SiGe (F-43m) with P on 3.7% of the Si sites (8.7×10²⁰ cm⁻³) (ordered alloy, periodic array of neutral dopants, at the undoped r2SCAN lattice, no spin-orbit coupling) was studied in TASK on r2SCAN geometries (remark: not checked against measurements), where its height of the L valley above the bottom of the conduction band in the pure host equals 0.541 eV and its Δ(E_L − E_c) of the L conduction valley on doping equals -0.076 eV.

Within transition-state theory on rev-vdW-DF2//r2SCAN+rVV10 (no better than guessing on published processes), the initial uptake of dicarbonyl(cyclopentadienyl)(ethyl)ruthenium with no inhibitor on Cu2O(100) with 5.6 bridging OH per nm² (a model of copper's native oxide) versus amorphous SiO2 with 4.1 OH per nm² (precursor at 10 Pa) (remark: this method missed its lab check on sticking probabilities; first steps on ideal surfaces, not a film's selectivity; one patch of a glass that a learned potential made; the limits are for a further step that takes 1 s or no time; the slab has a lower form; this approach missed its lab check on selectivity; uptake on SiO2 is rough; uptake on oxidised Cu may be too high) is found to have a lower-bound estimate of the decadic logarithm of the uptake-rate ratio of oxidised Cu to SiO₂ at 350 °C of -5.8 and an upper limit of log10 of the uptake rate on oxidised Cu over that on SiO₂ at 350 °C of -4.6.

Within DD-PBE0, an O vacancy holding two H in amorphous InGaZnO4 (cooled at 270 K/ps) (mean over sites) (remark: a learned potential made the glass; not checked against measurements) is found to have an energy change per H on filling the vacancy from H₂ gas (negative if energy is released), charge state 0 when empty and 0 when filled, E_F = E_C of 0.13 eV and an energy change per H on filling the vacancy from H₂ gas (negative if energy is released), charge state +2 when empty and 0 when filled, E_F = E_C of -0.32 eV.

Within PBE0-D3(BJ)//ωB97X-D3(BJ), the gas-phase dissociative ionization e⁻ + SnPhCl3 → SnCl3 + Ph⁺ + 2 e⁻ (remark: not checked against measurements) is found to have a 0 K thermochemical threshold energy of 11.40 eV.

neutral aqueous hydrolysis of GeH₂(OH)–SGeH₃ (a cluster mimicking GeS₂) at the Ge–S bond (3 further explicit waters, in pure water, associative path) was studied in r2SCAN-D4/SMD//B3LYP-D4 (remark: this method missed its lab check; rough, as its top isn't a saddle), where its largest free energy barrier at 25 °C measured from the reactants or any preceding minimum equals 85.9 kJ/mol and its lg(k/s⁻¹) per bond from Eyring theory in pure H2O at 25 °C equals -2.2.

Within B3LYP-D4/C-PCM, the second transition state in the aqueous cleavage of the Ge-F bond of Ge(OH)3-F by OH⁻ (3 further explicit waters, etchant at 1 mol/L, associative path; at this point: Ge-F breaks) is found to have a Ge-F bond distance (bond to the leaving group) of 2.422 Å and an imaginary-mode frequency ν_i (magnitude) of 126 cm⁻¹.

amorphous indium gallium zinc oxide (In:Ga:Zn = 3:1:1 in atomic ratio) with interstitial fluorine (at a site where it rests at charge -1 as a fluoride ion, with F bonded to In at 2.20 Å, In at 2.26 Å, Fermi level at the conduction band minimum, against ½F2) was studied in HSE06 hybrid DFT (remark: a learned potential made the glass; not checked against measurements; one site in one model), where its defect formation energy, q = -1 equals -3.38 eV.

Within HSE06 on r2SCAN geometries, an O atom (bonded to 3 Ga; 2.86 Å from the defect) (the higher in coupling of 2 such) at interstitial H (charge +1; as a hydroxyl; nearest metals Ga at 2.4 Å, Ga at 2.6 Å, Ga at 2.6 Å, Ga at 2.8 Å and Ga at 3.4 Å) in amorphous Ga-Zn mixed oxide with a molar Ga-to-Zn ratio of 5:1 (remark: such values missed their lab check; a learned potential made the glass; includes a lasting rearrangement of the glass) is found to have a ¹⁷O quadrupole coupling C_Q (eQV_zz/h) of 6.43 MHz.

Within LC-ωPBE, a Si dangling bond (backed by two Si and one O) near the interface of HfO2/nitrided SiO2 on Si(001) (0.4 Å into the Si from interface 1, the upper (001) face of Si against SiO2, total charge 0, reaction: Si• + H2 → Si-H + H) (remark: one path at one site in one model; the released atom ends up bonded, not free; the same calculation in HSE06 missed its lab check) is found to have a forward activation energy of 0.82 eV.

Within HSE06 (relaxed in HSE06), nitrogen substituting for oxygen in amorphous gallium zinc oxide with Ga:Zn = 1:5 (at an O site originally bonded to Zn at 1.85 Å, Zn at 1.94 Å, Zn at 2.02 Å, Zn at 2.44 Å, Fermi level at the conduction band minimum, against ½N2 and ½O2) (remark: a learned potential made the glass; not checked against measurements, and a related check on crystals missed; one site in one model) is found to have a defect formation energy, q = +1 of 5.06 eV.

The intrinsic stacking fault on (111) in GaAs (space group F-43m) (under 3% tensile strain along the plane's normal, counting the work against that constant stress, repeated every 47 Å) was studied in HSE06 on r2SCAN geometries (remark: not checked against measurements), where its calculated bandgap of the fault-free crystal equals 1.011 eV.

the breaking of the Ge-Si bond in a cluster model of SiGe, GeH(SiH₃)₂-SiH₃, on reaction with OH⁻ in the aqueous phase (3 further explicit waters, etchant at 1 mol/L, direct path with no adduct) was studied in ωB97M-V/SMD//B3LYP-D4 (remark: this method missed its lab check; no saddle was found, so a constrained structure stands in for it), where its electronic energy of the first transition state relative to the separated reactants (Ge-O forms and Ge-Si breaks) equals 65.4 kJ/mol.

diruthenium phosphide (Ru₂P) (space group Pnma) (r2SCAN structure, axes b < a < c) was studied in r2SCAN + Boltzmann transport with a constant mean free path (remark: not checked against measurements), where its orbital contribution to the transverse MR ratio (3-axis avg., B·λ = 100 T·nm) equals 2.9 %, its orbital contribution to the transverse MR ratio (3-axis avg., B·λ = 1000 T·nm) equals 68 %, its ordinary (orbital) longitudinal magnetoresistance averaged over three axes at a field–mean-free-path product of 100 T nm equals 1.4 % and its ordinary (orbital) longitudinal magnetoresistance averaged over three axes at a field–mean-free-path product of 1000 T nm equals 20 %.

Within r2SCAN-D4/SMD//B3LYP-D4, the aqueous Ge–H oxidation reaction between CH3C(O)OOH and the Ge(GeH₃)₂F-H cluster model of Ge (3 further explicit waters, etchant at 1 mol/L, an alternative to the lowest path found, one-step oxidation) (remark: this method missed its lab check; ωB97M-V's barriers for Ge and SiGe are far above those from measured etch rates) is found to have a largest free energy barrier at 25 °C measured from the reactants or any preceding minimum of 62.6 kJ/mol.

Within RPBE ΔSCF on r2SCAN+rVV10 geometries, a surface Co atom (bonded to 9 Co, and to N of the adsorbate; level with the adsorbate-free surface's top heavy atom; one of 2 alike) beside reacted NF3 (split into N (on Co) and 3 × F (on Co)) on adsorbate-free Co (0001) facet (coverage 1.19 per nm²) (remark: its lab check passed, but had no case like this; other products may be lower; about the mean of a spin-split line) is found to have a Co 2p3/2 core-level shift with respect to the substrate line of 0.18 eV.

the transition state of the gas-phase protolysis Cu(acac)2 + HCl → Cu(acac)Cl + Hacac (doublet path; Hacac: acetylacetone (enol), acac: acetylacetonate) was studied in ωB97X-D3(BJ), where its r(H–O) for the bond being formed equals 1.01 Å and its Mayer bond order of the forming H-O bond equals 0.79.